Computed values

| formula | system | method | remark | ν_imag(TS) (lower bound) [1/cm] |
|---|---|---|---|---|
| hydroxylated (101) face of α-cristobalite (SiO2) bearing 4.9 Q³ silanols per nm² | etch step (*O)3Si(OH) + H2O(g) → (*O)2Si(OH)2 + *OH (H2O breaking the Si-O back bond, with a neighbouring group of the surface as the proton's relay), 1.63 nm² cell | r²SCAN+rVV10 | - | 561 |
| Si(100)-2×1 with the dangling bond of every dimer atom saturated by one Cl | etch step Cl2(g) → Cl (on a further Si) + Cl (on a further Si), with the surface's Si-Si parted (the first reaction of Cl2 near the C-Si back bond of (*Si)2CCl2; once the site has reacted with 1 Cl2; C in place of the reacting Si atom), 1.18 nm² cell | r²SCAN+rVV10 | includes the strain of a crowded layer; so low a frequency is only rough | 91 |